Simulation summary

We ran r2SCAN+D3(BJ)-ATM on the AlRu₄Ti₃ (100) surface in I4/mmm, no. 139 (8.6 Å slab) and found that its density of states within about 0.2 eV of the Fermi level is 0.601 states/eV per atom.